DFT results

With r2SCAN+rVV10 with HSE06 band edges, we obtain for a cubic AlAs(110)/hexagonal MoS2(0001) stack a valence offset (film less substrate) of -0.0458 eV and a conduction offset (film less substrate) of 0.488 eV.
Calculations on α-W(111)/tetragonal AlGaAs2(100) [zincblende (110)], coincidence cell 4 with r2SCAN+rVV10 yield a shortest distance across of 2.53 Å and an interface dipole of -0.173 eV.
With r2SCAN+rVV10, we obtain for F-43m GaN(110) on P-3m1 HfS2(0001) a work of separation of 0.401 J/m², a shortest distance across of 2.78 Å and an interface dipole of 0.449 eV.
Calculations on monolayer MoSTe stacked on monolayer MoSi2N4 with r2SCAN+rVV10 with HSE06 band edges (remark: this method failed a lab check: barrier for holes) yield a hole barrier from the lower sheet into the upper of -1.27 eV.
With r2SCAN+rVV10, we obtain for hexagonal TiB2(0001)/hexagonal Mg(0001) a work of separation of 3.93 J/m², a shortest distance across of 2.40 Å and a contact potential of 2.39 eV.
Calculations on cubic NdSe(100)/hexagonal SrAgP(10-14), coincidence cell 2 with r2SCAN+rVV10 (remark: this method failed a lab check: work of separation) yield a work of separation of 0.926 J/m².
With r2SCAN+rVV10, we obtain for Fm-3m PbSe(100) on Fm-3m SnTe(100), fit 4 a work of separation of 0.440 J/m², a shortest distance across of 2.98 Å and an interface dipole of -0.177 eV.
With r2SCAN+rVV10, we obtain for P63/mmc Ti3SiC2(0001) on Fm-3m Cu(111) a work of separation of 4.30 J/m², a shortest distance across of 2.50 Å and a contact potential of -0.0910 eV.
Calculations on monolayer HfSe3 stacked on monolayer HfS2 with r2SCAN+rVV10 with HSE06 band edges (remark: this method failed a lab check: barrier for holes) yield a hole barrier from the lower sheet into the upper of -1.15 eV.
With r2SCAN+rVV10 with HSE06 band edges, we obtain for a hexagonal MoS2(0001)/monoclinic XeF4(10-2) stack a valence offset (film less substrate) of 3.91 eV and a conduction offset (film less substrate) of 0.704 eV.
Calculations on orthorhombic FeAl3Si2(001)/zinc-blende ZnTe(100) with r2SCAN+rVV10 yield a shortest distance across of 2.44 Å and an interface dipole of 0.891 eV.
With r2SCAN+rVV10 with HSE06 band edges, we obtain for WSSe on ZrSe2 (remark: this method failed a lab check: barrier for holes) a hole barrier from the lower sheet into the upper of -0.709 eV.
Calculations on monolayer Mo0.25W0.75Te2 stacked on monolayer SnS2 with r2SCAN+rVV10 with HSE06 band edges (remark: unreliable, as it has next to no gap) yield an electron barrier from the lower sheet into the upper of 1.21 eV.
With r²SCAN, we obtain for the (201) facet of Ti4N (Cmmm) a work function of 4.25 eV.
With r2SCAN+rVV10, we obtain for cubic YMg(100)/spinel MgIn2S4(100) a shortest distance across of 2.51 Å and an interface dipole of -1.79 eV.
Calculations on orthorhombic ZrGeTe4(010)/tetragonal SrMoO4(001) with r2SCAN+rVV10 yield a work of separation of 0.221 J/m², a shortest distance across of 3.18 Å and an interface dipole of -0.167 eV.
With r2SCAN with HSE06 band edges, we obtain for a Bi3Co gate electrode on a-ZrO2 (remark: a learned potential made the glass; doubtful) a hole barrier of 3.49 eV.
Calculations on monolayer MgBr2 stacked on monolayer BiOI with r2SCAN+rVV10 yield a binding energy of 9.84 meV/Å², a spacing of 3.69 Å and an interface dipole of -0.0588 eV.
Calculations on MoTe2 on PbI2 with r2SCAN+rVV10 with HSE06 band edges yield an electron barrier from the lower sheet into the upper of 0.543 eV.
With r²SCAN, we obtain for amorphous SiO2/HfO2 with an oxide layer of 75% Al and 25% Sr (remark: a learned potential made the glass) a threshold shift of -0.218 V, an added thickness of 2.09 Å and an energy per cation from its crystalline oxide of -0.109 eV.
With r2SCAN+rVV10, we obtain for Pm-3m VRh3(100) on Fm-3m Cu(100) a work of separation of 3.86 J/m², a shortest distance across of 2.42 Å and a contact potential of 0.440 eV.
With r2SCAN+rVV10, we obtain for face-centered cubic Ag(111)/α-Cr2O3(0001) (remark: this method failed a lab check: work of separation) a work of separation of 1.10 J/m².
Calculations on monoclinic HfZrO4(001) [ferroelectric hafnia (100)]/tetragonal K2PdCl4(001) with r2SCAN+rVV10 yield a shortest distance across of 2.75 Å.
Calculations on F-43m ZnS(100) on Fm-3m KF(100) with r2SCAN+rVV10 with HSE06 band edges yield a valence offset (film less substrate) of 3.82 eV and a conduction offset (film less substrate) of -1.18 eV.